A15 IrMo3 by rev-vdW-DF2 -> density of states within about 0.4 eV of the Fermi level 1.123 states/eV per atom
TaNb4W5 (P4/mmm), neutral Nb-on-W antisite (site 2 of 3), 40-atom cell by PBEsol -> density of states within about 0.4 eV of the Fermi level 0.740 states/eV per atom
rhombohedral CuLaO3 by OFR2 -> density of states within about 0.4 eV of the Fermi level 0.250 states/eV per atom
tin germanide (Sn3Ge5) (Pmm2, no. 25) by rVV10 -> density of states within about 0.4 eV of the Fermi level 0.103 states/eV per atom
zirconium zinc oxide (Zr4ZnO2) (P2_1/m, no. 11), neutral Zn vacancy, 28-atom simulation cell by LDA -> density of states within about 0.4 eV of the Fermi level 0.511 states/eV per atom
W-Al compound W2Al5 (P4/mbm, no. 127) by rSCAN -> density of states within about 0.4 eV of the Fermi level 0.409 states/eV per atom
Ca-Au-In-Al compound Ca2Au3InAl4 (P-4m2, no. 115), neutral In antisite on the Ca site, 30-atom simulation cell by rMS-RPBEl -> density of states within about 0.4 eV of the Fermi level 0.404 states/eV per atom
Y3AlO (Pm-3m), neutral O vacancy, 40-atom cell by vdW-DF3-opt2 -> density of states within about 0.4 eV of the Fermi level 0.614 states/eV per atom
titanium iridium silicide (TiIrSi) (Pnma, no. 62), neutral Ir antisite on the Si site, 24-atom simulation cell by HSE06 -> density of states within about 0.4 eV of the Fermi level 0.414 states/eV per atom
C2InSbV4 (P-6m2, no. 187), substitutional Zn impurity at the In site, sublattice concentration 1/4 by HISS -> density of states within about 0.4 eV of the Fermi level 0.432 states/eV per atom
Sr-Ca-Au compound Sr2CaAu2 (P4/mbm, no. 127) by HSEsol -> density of states within about 0.4 eV of the Fermi level 0.506 states/eV per atom
Ti-Ni compound Ti2Ni (Fd-3m, no. 227), substitutional Lu impurity at the Ti site (14-fold site), sublattice concentration 1/16 by HSEsol -> density of states within about 0.4 eV of the Fermi level 0.662 states/eV per atom
cadmium tin sulfide (CdSnS2) (P4/mmm, no. 123), substitutional In impurity at the Sn site, sublattice concentration 1/8 by r2SCAN+rVV10 -> density of states within about 0.4 eV of the Fermi level 0.150 states/eV per atom
magnesium yttrium scandium selenide (MgYSc4Se8) (R3m, no. 160) by r2SCAN+SOC -> density of states within about 0.4 eV of the Fermi level 0.537 states/eV per atom
Fe2Si3 (P-3m1), neutral Si-on-Fe antisite, 30-atom cell by r²SCAN -> density of states within about 0.4 eV of the Fermi level 0.406 states/eV per atom
nickel silicide (NiSi) (Pmmn, no. 59), substitutional Sb impurity at the Si site, sublattice concentration 1/16 by GAM (remark: doubtful: it relaxed to a cell whose proportions differ from the given one's by over 8%) -> density of states within about 0.4 eV of the Fermi level 0.325 states/eV per atom
Ba-Mg-Sn compound BaMg6Sn2 (P4/mmm, no. 123), substitutional Al impurity at the Mg site (14-fold site), sublattice concentration 1/24 by HSE06 -> density of states within about 0.4 eV of the Fermi level 0.291 states/eV per atom
ZrTi3Pd12 (P-3m1) by v2-sregTM -> density of states within about 0.4 eV of the Fermi level 0.476 states/eV per atom
niobium palladium antimonide (Nb2Pd9Sb) (P4/mmm, no. 123), neutral Nb vacancy, 24-atom simulation cell by MS-PBEl -> density of states within about 0.4 eV of the Fermi level 0.458 states/eV per atom
Ti6Co7Al16 (Fm-3m), Mn substituting for Co (site 1 of 2), 1 in 7 by AM05 -> density of states within about 0.4 eV of the Fermi level 0.835 states/eV per atom, spin polarisation near the Fermi level -4.57 %, net spin moment of the cell 1.434 μB, largest spin moment on one atom 0.853 μB
cesium sodium erbium chloride (Cs2NaErCl6) (Fm-3m, no. 225), substitutional Sc impurity at the Er site, sublattice concentration 1/4 by r²SCAN (remark: doubtful: the cells may be in different spin or electronic states, so their differences needn't come from the stated change) -> density of states within about 0.4 eV of the Fermi level 0.211 states/eV per atom
Au-Ag-In-Sn compound Au5Ag3In6Sn2 (Pmm2, no. 25), neutral Sn vacancy (next to 1 Ag and 6 Au), 32-atom simulation cell by r²SCAN (remark: doubtful) -> density of states within about 0.4 eV of the Fermi level 0.345 states/eV per atom
Ge2Hf2PTiZr3 (Amm2, no. 38) by PBEsol -> density of states within about 0.4 eV of the Fermi level 0.442 states/eV per atom, energy of mixing from Zr3Ti3Ge2P and Zr3Hf3Ge2P in the P-62m structure 6.827 meV/atom
N2O3Zr8 (C2/m, no. 12), substitutional Hf impurity at the Zr site (next to 1 N and 3 O), sublattice concentration 1/16 by r2SCAN+SOC -> density of states within about 0.4 eV of the Fermi level 0.396 states/eV per atom
Y-Rh-Pt compound YRhPt2 (P4/mmm, no. 123), neutral Y antisite on the Pt site, 32-atom simulation cell by HSE06 -> density of states within about 0.4 eV of the Fermi level 0.577 states/eV per atom
L12 AgPt3 (Pm-3m, no. 221), substitutional Sc impurity at the Ag site, sublattice concentration 1/8 by HSE06 -> density of states within about 0.4 eV of the Fermi level 0.631 states/eV per atom
Co-Cu compound Co3Cu2 (Cm, no. 8), neutral interstitial N, 30-atom simulation cell by r²SCAN -> density of states within about 0.4 eV of the Fermi level 0.739 states/eV per atom, spin polarisation near the Fermi level -59.31 %, largest spin moment on one atom 1.970 μB
Ir-Zn-Ga compound Ir2ZnGa (P4/mmm, no. 123), neutral Ir antisite on the Zn site, 32-atom simulation cell by HSE06 -> density of states within about 0.4 eV of the Fermi level 0.211 states/eV per atom
Sr3Cu2Fe2As4 (P-3m1), neutral Sr vacancy (next to 6 As, 3 Cu and 3 Fe), 33-atom cell by HISS -> density of states within about 0.4 eV of the Fermi level 0.148 states/eV per atom, spin polarisation near the Fermi level 50.19 %, net spin moment of the cell 22.87 μB, largest spin moment on one atom 3.554 μB
PdPtS4 (Fdd2) by HSE06 -> density of states within about 0.4 eV of the Fermi level 0.355 states/eV per atom
A-site-ordered perovskite Cu3Fe4LaO12, neutral Fe vacancy, 40-atom simulation cell by PBEsol -> density of states within about 0.4 eV of the Fermi level 0.437 states/eV per atom, spin polarisation near the Fermi level -20.24 %, net spin moment of the cell 17.38 μB, largest spin moment on one atom 2.510 μB
tantalum palladium selenide (Ta2PdSe6) (C2/m, no. 12), substitutional Cl impurity at the Se site (site 3 of 3), sublattice concentration 1/30 by r2SCAN+D3(BJ) -> density of states within about 0.4 eV of the Fermi level 0.168 states/eV per atom